First-principles data

r2SCAN meta-GGA gives a Ga atom (bonded to 5 O; 3.35 Å from the defect) at interstitial H (charge +1; as a hydroxyl; nearest metals In at 2.5 Å, In at 2.7 Å, Ga at 2.7 Å, Ga at 2.9 Å and In at 3.1 Å) in InGaZnO4 (amorphous) (remark: not checked against measurements; a learned potential made the glass; without the cell's charged background, about 0.2 eV higher per unit of positive charge; with the core hole its sign may differ) an initial-state Ga 1s core-level binding energy shift relative to the Ga average in the defect-free film of 0.30 eV and an initial-state Ga 1s core-level shift (CLS) from the same atom's binding energy in the pristine structure of -0.01 eV.